Calculated properties

monoclinic zirconia (#14), O-site C (C_O), at (0.05, 0.76, 0.02), Wyckoff 4e, for the growth condition that minimizes the defect's E_f by r²SCAN with HSE06 band edges => defect formation energy at the valence band maximum (q = +4) -6.20 eV, defect formation energy at the valence band maximum (q = +3) -3.86 eV, defect formation energy at the valence band maximum (q = +1) 1.65 eV, defect formation energy at the valence band maximum (q = 0) 4.46 eV, defect formation energy at the valence band maximum (q = -1) 7.24 eV, defect formation energy at the valence band maximum (q = -2) 10.07 eV
MgHg4Te5 (I-4m2) by r²SCAN+rVV10 => volume 34 Å³ per atom
tin selenohypodiphosphate (#14), (010) surface, Se termination above half a plane of Se and Sn by r²SCAN+rVV10 => perpendicular relaxation of the outermost selenium atoms away from the slab's central plane 0.00 angstrom
SrAu₃Ge (#129), (100) surface, half a plane of Au termination above SrAuGe by r2SCAN meta-GGA => perpendicular relaxation of the outermost gold atoms away from the slab's central plane -0.37 angstrom
orthorhombic distrontium silicide (#62), Sr-site Ni (Ni_Sr), 4c site (0.15, 0.25, 0.58) by r²SCAN with HSE06 band edges (remark: further charges may be stable) => free-to-bound emission linewidth at room temperature (hole capture in charge state +1) 0.21 eV
tin disulfide (#227), S-on-Sn antisite defect (S_Sn) by r²SCAN with HSE06 band edges (remark: further charges may be stable) => no. of unpaired e⁻ (charge +1) 1, no. of unpaired e⁻ (charge 0) 0.00
NdSBr (#14), (010) surface, S termination above Br, from the bulk band edges by r²SCAN+rVV10 (remark: 4f levels left out) => electron affinity 4.0 eV
SmIrSb (#62), (101) surface, Sm termination above SmIr by r2SCAN meta-GGA => work function Φ 3.1 eV
Ca₂Al₂Hf₂O₉ (#60), Ca-site Li (Li_Ca) by HSE06 hybrid DFT (remark: further charges may be stable) => (0/-1) thermodynamic transition level above the valence band edge 0.93 eV, (0/-1) thermodynamic transition level below the conduction band edge 5.91 eV
Sr₄BiI₅ (#12), native Bi interstitial (Biᵢ), in the growth regime where the defect forms most readily by r²SCAN+rVV10 with HSE06 band edges (remark: further charges may be stable) => defect formation energy at the valence band maximum (q = -3) 6.35 eV
Cu₂GaAlTe₄ (#82), (101) surface, Te termination above Al, from the bulk band edges by r²SCAN+rVV10 => electron affinity 4.0 eV
CuTiSn₂S₅ (#36), (021) surface, Sn termination above S by r²SCAN+rVV10 => work function Φ 4.1 eV
lanthanum yttrium oxide (#73), (111) surface, 2 O termination above O by r2SCAN meta-GGA => computed surface electronic gap 3.32 eV
Cs₃MgH₅ (#140), (101) surface, half a plane of H termination above H and Cs, from the bulk band edges by HSE06 hybrid DFT => ionization energy 4.4 eV
NaInSnS₄ (#82), Sn-on-In antisite defect (Sn_In) by r²SCAN+rVV10 with HSE06 band edges => no. of unpaired e⁻ (charge +1) 0.00, no. of unpaired e⁻ (charge 0) 1, no. of unpaired e⁻ (charge -1) 0.00
Sr₃Mg₂Cu₂P₄ (#164), (0001) surface, Mg termination above P, from the bulk band edges by r2SCAN meta-GGA => electron affinity 2.1 eV
Cs₃CoCl₅ (#140), (110) surface, half a plane of Cs₂Cl₂ termination above Cs, from the bulk band edges by r²SCAN+U+rVV10 => ionization energy 6.3 eV
Y₂Co₃Ni (#166), (0001) surface, Y termination above 3 Co by r2SCAN meta-GGA => work function Φ 2.3 eV
Ba₂ReO₅ (#62), (100) surface, BaO₂ (out of BaReO₂) termination above O, Re (out of BaReO₂) and BaO, from the bulk band edges by r2SCAN meta-GGA => electron affinity 2.3 eV
PZT 50/50 (#160) by r2SCAN meta-GGA => Ti–O nearest-neighbor distance 1.89 angstrom, Zr–O nearest-neighbor distance 2.01 angstrom, Pb–O nearest-neighbor distance 2.44 angstrom
Bi₂O₂(C₄O₄) (#12) by r²SCAN+rVV10 => exfoliation energy normalised by in-plane area 30.5 meV Å⁻², E_exf per atom 86 meV/atom, ionization potential of the 2D sheet 5.17 eV
CaF2 (Fm-3m), Y on Ca's site next to a vacancy of F by PBE0 => binding energy E_b ((Y_Ca-V_F)[+2] formed from Y_Ca[+1] + V_F[+1], energy released on pairing) -0.63 eV, binding energy E_b ((Y_Ca-V_F)[+1] formed from Y_Ca[+1] + V_F[0], energy released on pairing) 0.05 eV, binding energy E_b ((Y_Ca-V_F)[0] formed from Y_Ca[+1] + V_F[-1], energy released on pairing) 0.94 eV, binding energy E_b ((Y_Ca-V_F)[-1] formed from Y_Ca[0] + V_F[-1], energy released on pairing) 0.67 eV
cubic boron nitride, Mg-O pair (Mg_B–O_N) by HSE06 hybrid DFT (remark: shallow levels aren't counted) => charge state with the lowest formation energy at every E_F in the gap 0 e
antimony thiophosphate (#2), Sb-on-S antisite defect (Sb_S), Wyckoff position 2i (0.2, 0.87, 0.75) by r²SCAN+rVV10 with HSE06 band edges => (+1/0) thermodynamic transition level above the valence band edge 1.13 eV, (+1/0) thermodynamic transition level below the conduction band edge 1.62 eV, (0/-1) thermodynamic transition level above the valence band edge 1.26 eV, (0/-1) thermodynamic transition level below the conduction band edge 1.49 eV